Computed values

| Compound | Symmetry | System | Functional | Remark | Result |
|---|---|---|---|---|---|
| ZrSnSe₄ | P2/m, monoclinic | - | r²SCAN+D3(BJ)-ATM | - | volume 26.7 Å³/atom |
| Al₃GaS₄Te₂ | Cm, monoclinic | - | r2SCAN meta-GGA | - | density 3.429 g/cm³; mean distance to the nearest neighbour 2.325 Å; lattice constant a 13.22 Å; lattice constant b 3.843 Å; lattice constant c 11.35 Å; β of the conventional cell 116.3 ° |
| CsRbV2N4 | F-43m | - | LAK | doubtful: it includes the strain energy of another functional's geometry | formation energy -1.00 eV/atom |
| W2IrNi | Pmm2 | - | DFT (PBEsol) | - | bulk modulus 325 GPa |
| ZnPb4S2Te3 | R3m | - | DFT-LDA | - | hole mass (harmonic mean over directions) 0.813 m_e |
| Mg₄GeTe₃S₂ | Cm, monoclinic | - | HSE06 hybrid DFT | - | calculated smallest direct gap 1.155 eV |
| Cs₄Au₂BiSb | Amm2, orthorhombic | - | DFT (PBEsol) | doubtful | electron effective mass 0.65 m_e |
| Al₄PAs₂Sb | R3m, rhombohedral | uniaxial strain ∥ [0001]: +3% | SOGGA | - | energy relative to the unstrained cell 7.661 meV/atom; uniaxial stress, positive in tension 3.527 GPa |
| TiRu2Al3 | Pm | - | DFT-LDA | - | volume 14.2 Å³/atom |
| TiMo₂N | P4/nmm, tetragonal | - | DFT (PBEsol) | - | volume 12.5 Å³/atom |
| FePtPdNi₅ | P4/mmm, tetragonal | - | DFT (PBEsol) | - | transverse speed of sound in a polycrystal 2.909 km/s; elastic Debye temperature 426.5 K |
| ZrNbMoIr | F-43m | - | SCAN | - | density of states within about 0.2 eV of the Fermi level 0.379 states/eV per atom; mean Fermi velocity 3.838 10⁵ m/s |